1. CrB-type HfAl: DFT (r2SCAN) (remark: not checked against measurements) Fermi surface area (both spin channels included) 24.3 Å⁻², average Fermi velocity 6.00 ×10⁵ m/s, density of states at the Fermi level 0.512 states/(eV atom)
2. CuAuSn in I4/mmm: DFT (PBEsol) (remark: not checked against measurements) Fermi surface area (both spin channels included) 28.5 Å⁻², average Fermi velocity 11.4 ×10⁵ m/s, density of states at the Fermi level 0.295 states/(eV atom)
3. MgAl2 in I41/amd: TASK (remark: not checked against measurements) Fermi surface area (both spin channels included) 36.1 Å⁻², average Fermi velocity 12.0 ×10⁵ m/s, density of states at the Fermi level 0.358 states/(eV atom)
4. ReBe2 in P6_3/mmc: DFT (PBEsol) (remark: not checked against measurements) Fermi surface area (both spin channels included) 32.2 Å⁻², average Fermi velocity 6.23 ×10⁵ m/s, density of states at the Fermi level 0.338 states/(eV atom)
5. Heusler LiRhGa2: TASK (remark: not checked against measurements) Fermi surface area (both spin channels included) 37.1 Å⁻², average Fermi velocity 10.4 ×10⁵ m/s, density of states at the Fermi level 0.313 states/(eV atom)
6. AuCu3-type YSn3 in Pm-3m: r2SCAN + spin-orbit coupling (remark: not checked against measurements) Fermi surface area (both spin channels included) 31.9 Å⁻², average Fermi velocity 10.3 ×10⁵ m/s, density of states at the Fermi level 0.571 states/(eV atom)
7. YMgCu4 in F-43m: LAK (remark: not checked against measurements) Fermi surface area (both spin channels included) 23.0 Å⁻², average Fermi velocity 5.77 ×10⁵ m/s, density of states at the Fermi level 0.400 states/(eV atom)
8. YCo2Si2 in I4/mmm: DFT (r2SCAN) (remark: not checked against measurements) Fermi surface area (both spin channels included) 20.5 Å⁻², average Fermi velocity 5.08 ×10⁵ m/s, density of states at the Fermi level 0.420 states/(eV atom)
9. L12 Pt3Ag in Pm-3m: DFT (r2SCAN) (remark: not checked against measurements) Fermi surface area (both spin channels included) 43.8 Å⁻², average Fermi velocity 6.13 ×10⁵ m/s, density of states at the Fermi level 0.867 states/(eV atom)
10. Al5W in P6_322: r2SCAN + spin-orbit coupling (remark: not checked against measurements) Fermi surface area (both spin channels included) 12.4 Å⁻², average Fermi velocity 8.10 ×10⁵ m/s, density of states at the Fermi level 0.153 states/(eV atom)
11. Os2Al3 in I4/mmm: hybrid DFT (HSE06) (remark: not checked against measurements) Fermi surface area (both spin channels included) 17.3 Å⁻², average Fermi velocity 7.64 ×10⁵ m/s, density of states at the Fermi level 0.204 states/(eV atom)
12. V3B2 in P4/mbm: r2SCAN + spin-orbit coupling (remark: not checked against measurements) Fermi surface area (both spin channels included) 22.1 Å⁻², average Fermi velocity 4.66 ×10⁵ m/s, density of states at the Fermi level 0.308 states/(eV atom)
13. Heusler Ni2ZrAl: DFT (PBEsol) (remark: not checked against measurements; the lattice has imaginary phonons at 295 K in one or more functionals) Fermi surface area (both spin channels included) 32.7 Å⁻², average Fermi velocity 3.87 ×10⁵ m/s, density of states at the Fermi level 0.801 states/(eV atom)
14. orthorhombic MoB: hybrid DFT (HSE06) (remark: not checked against measurements) Fermi surface area (both spin channels included) 40.9 Å⁻², average Fermi velocity 8.00 ×10⁵ m/s, density of states at the Fermi level 0.362 states/(eV atom)
15. alpha-NbPd3: TASK (remark: not checked against measurements) Fermi surface area (both spin channels included) 23.2 Å⁻², average Fermi velocity 5.88 ×10⁵ m/s, density of states at the Fermi level 0.446 states/(eV atom)
16. NbS in P-6m2: RPBE (remark: not checked against measurements) Fermi surface area (both spin channels included) 37.5 Å⁻², average Fermi velocity 5.88 ×10⁵ m/s, density of states at the Fermi level 0.690 states/(eV atom)
17. delta-Ni2Al3: RPBE (remark: not checked against measurements) Fermi surface area (both spin channels included) 21.9 Å⁻², average Fermi velocity 7.73 ×10⁵ m/s, density of states at the Fermi level 0.282 states/(eV atom)
18. YAu2Si2 in I4/mmm: hybrid DFT (HSE06) (remark: not checked against measurements) Fermi surface area (both spin channels included) 17.0 Å⁻², average Fermi velocity 9.76 ×10⁵ m/s, density of states at the Fermi level 0.219 states/(eV atom)
19. NbPd2 in Immm: hybrid DFT (HSE06) (remark: not checked against measurements) Fermi surface area (both spin channels included) 34.9 Å⁻², average Fermi velocity 7.32 ×10⁵ m/s, density of states at the Fermi level 0.486 states/(eV atom)
20. D022 Al3V in I4/mmm, tetragonal D0_22-ordered, space group I4/mmm (No. 139): hybrid DFT (HSE06) (remark: not checked against measurements) Fermi surface area (both spin channels included) 1.94 Å⁻², average Fermi velocity 3.44 ×10⁵ m/s, density of states at the Fermi level 0.102 states/(eV atom)
21. Ti2InC MAX phase: DFT (r2SCAN) (remark: not checked against measurements) Fermi surface area (both spin channels included) 15.4 Å⁻², average Fermi velocity 5.32 ×10⁵ m/s, density of states at the Fermi level 0.280 states/(eV atom)
22. PdAl2 in Fm-3m: DFT (PBEsol) (remark: not checked against measurements) Fermi surface area (both spin channels included) 39.1 Å⁻², average Fermi velocity 11.2 ×10⁵ m/s, density of states at the Fermi level 0.384 states/(eV atom)
23. V3B4 in Immm: LAK (remark: not checked against measurements) Fermi surface area (both spin channels included) 32.4 Å⁻², average Fermi velocity 4.79 ×10⁵ m/s, density of states at the Fermi level 0.374 states/(eV atom)
24. fluorite-type PtAl2 in Fm-3m: LAK (remark: not checked against measurements) Fermi surface area (both spin channels included) 37.4 Å⁻², average Fermi velocity 11.3 ×10⁵ m/s, density of states at the Fermi level 0.375 states/(eV atom)